* WTeMo2O12 (space group I4mm), +2% biaxial strain in the (001) plane: PBE average volume per atom 14.5 Å3/atom
* ReO3-type WO3: PBE0@PBE computed smallest direct gap 3.765 eV [measured: WO3 (P21/c): smallest direct gap 3.5 eV (direct optical gap, photoelectrochemical)]
* Ce2ZrO6 (space group P-3m1), +1.6% biaxial strain in the (0001) plane, other dimensions held: PBE strain-induced change in total energy 7.392 meV/atom, mean in-plane stress σ∥ (positive = tensile) 6.098 GPa
* RuNiGa2 (space group P4/mmm), +4.5% shear strain between [100] and [001]: PBEsol density of states at the Fermi level 0.338 states/eV per atom, mean carrier speed at the Fermi energy 5.512 10⁵ m/s